Computed values

Compound  Space group  Theory  Result
Ag₂Te₄O₁₁  P1̄, no. 2  r2SCAN meta-GGA  modulus of rigidity (G) 40 GPa; Young's modulus 106 GPa
Be₂ZnTe₃  Cc, no. 9  HSE06 hybrid DFT  cell volume per atom 24 A^3/atom